Simulation summary

PtSi on BeTe(001) was studied in r2SCAN with HSE06 band edges (remark: this method failed a lab check: a barrier's change between two contacts on one III–V crystal; this method failed a lab check: a barrier's change between two nitrides or other such compounds on Si or Ge), where its electron barrier equals 2.01 eV and its hole barrier equals 0.395 eV.